## TaPtSi2 (P4/mmm)
PET-OMAD-S (machine-learned potential) results
remark: without LO-TO splitting
highest optical phonon frequency at Γ: 347 cm^-1

## Al3P2As (P3m1)
PET-OMat-S (machine-learned potential) results
remark: without LO-TO splitting
highest optical phonon frequency at Γ: 427 cm^-1

## ZrVSi2 (Pmmm)
PET-MAD-S 1.6 (machine-learned potential) results
remark: without LO-TO splitting
highest optical phonon frequency at Γ: 415 cm^-1

## Mn2SSe (R-3m), ε_biax = +1.5% in the (0001) plane
PBEsol results
remark: without LO-TO splitting
highest optical phonon frequency at Γ: 246 cm^-1